compound & case & theory & r(Ti–O_leaving) [Å] & magnitude of the imaginary vibrational frequency [1/cm] \\
\hline
TS2 for Ti–O cleavage in Ti(OH)3-OTi(OH)3 (TiO2 cluster model) by F⁻ in water & 4 further explicit waters, etchant at 1 mol/L, a path on which the metal first binds the new group; at this point: Ti-O breaks & B3LYP-D4/C-PCM & 2.765 & 60 \\
the second transition state in the aqueous cleavage of the Ti-O bond of Ti(OH)F2-OTi(OH)3 (a cluster model of TiO2) by H2O2 (keeping its O-O bond) & 3 further explicit waters, etchant at 1 mol/L, a path on which the metal first binds the new group; at this point: H transfer & B3LYP-D4/C-PCM & 1.781 & 617 \\